| compound | symmetry | system | functional | surface formation energy [J/m2] |
|---|---|---|---|---|
| β-NaGaO$_{2}$(010) | - | 10.8 Å thick film | DFT (PBEsol) | 1.1 |
| MgInBr3 | Pnma | (001) surface, 15.1 Å film | DFT (PBEsol) | 0.1 |